Simulation summary

We ran rev-vdW-DF2 on the reaction Ir(MeCp)(cod)* → Ir(MeCp)* + cod* on Ir(211) precovered with 5.5 H per nm² (1.82 nm² cell, cod: 1,5-cyclooctadiene) (remark: the barrier may be far too high, as the path may not begin at the reactant's lowest pose; a lower path may have been missed) and found that its Ir-C bond length in the transition state (breaking bond) is 2.40 Å, its magnitude of the TS imaginary frequency with the slab atoms held fixed is 52 cm⁻¹, its net adsorbate charge at the transition state from Bader analysis is -0.35 e and its ZPE(TS) − ZPE(reactant state) is -0.14 eV.